Q: What does r²SCAN give for B on Si's site near the interface of SiO2 on the polar faces of 4H-SiC (1.5 Å into the 4H-SiC from interface 2, the C face, (000-1), of 4H-SiC against SiO2, at a site bonded to 4 C) (remark: one site in one model; shallow levels aren't counted)?
A: The lowest-formation-energy charge state with the Fermi level at the valence band edge of 4H-SiC is 1 e and the defect charge state with the Fermi level at the conduction band edge of 4H-SiC is -1 e.